crystal & space group & system & functional & remark & result & measured \\
\hline
matlockite-type BaFCl & P4/nmm, tetragonal & neutral Ba vacancy, simulation box of 24 atoms & GGA-PBEsol & - & theoretical widest gap near the Fermi level 5.854 eV; theoretical gap between filled and empty levels 0.000 eV & - \\
Hf2ZrWC4 & C2/m & (010) surface, 4.8 Å film & GGA-PBEsol & - & work function 3.73 eV & - \\
CuP2 & P2_1/c, monoclinic & (110) surface, 3.5 Å thin film & r²SCAN+D3(BJ) & doubtful: it includes the strain energy of another functional's geometry & surface energy 1.07 J/m2 & - \\
HfTiW4 & F-43m, cubic & - & LAK & - & density of states within about 0.4 eV of the Fermi level 0.395 states/eV per atom & - \\
Co3Fe & Pm-3m & (111) surface, 4.0 Å film & GGA-PBE & - & density of states within about 0.2 eV of the Fermi level 1.353 states/eV per atom; spin polarisation near the Fermi level -72.62 %; largest spin moment on one atom 2.686 μB & - \\
alpha-cristobalite SiO2 & P41212 & (100) surface, 5.0 Å film & HSE & - & electron affinity 2.24 eV & SiO2 (phase not stated): electron affinity 0.9 eV \\
Si2CGe & Pmn2_1, orthorhombic & - & DFT-LDA & - & density of states within about 0.4 eV of the Fermi level 0.160 states/eV per atom & - \\
TaW & Cmmm, orthorhombic & (010) surface, 6.9 Å thin film & GGA-PBEsol & - & surface energy 3.10 J/m2 & - \\
Mg2Cl3Br & P-6m2, hexagonal & - & PET-OMAD-S (machine-learned potential) & - & elastic constant C44 14.63 GPa; Poisson's ratio (Hill average) 0.387 & - \\
rock-salt LuBi & Fm-3m, cubic & (001) surface, 9.3 Å thin film & GGA-PBE & doubtful & work function 3.76 eV & - \\
body-centered cubic Ba & - & Cs on a lattice site, 1 out of 32 & r²SCAN & doubtful: it includes the strain energy of another functional's geometry & substitution energy 0.67 eV & - \\
Ge3SiO8 & Pmmm & Sb substituting for Ge (site 3 of 3), 1 in 12 & r²SCAN & - & lattice constant a 2.862 Å; lattice constant b 6.202 Å; lattice constant c 6.245 Å; change in volume per atom 3.192 % & - \\
PdTa2S3Se3 & Cm, monoclinic & neutral Ta vacancy (next to 3 S and 4 Se), 27-site supercell, all Δμ = 0 relative to the elemental phases & PBE+D3(BJ) & - & defect formation energy 5.78 eV & - \\
CdO & Fm-3m & neutral O vacancy, 32-atom cell & DFT-LDA & doubtful: the average over energy may be far from the value at the Fermi level itself, and can even change the other way & density of states within about 0.4 eV of the Fermi level 0.041 states/eV per atom & - \\
BiCu & P6_3/mmc, hexagonal & neutral Bi on the Cu site, simulation box of 32 atoms & r²SCAN+rVV10 & - & density of states within about 0.4 eV of the Fermi level 0.420 states/eV per atom & - \\
Ca2PbTiO6 & I4/m, tetragonal & - & LDA+U & doubtful & hole mass (harmonic mean over directions) 2.260 m_e & - \\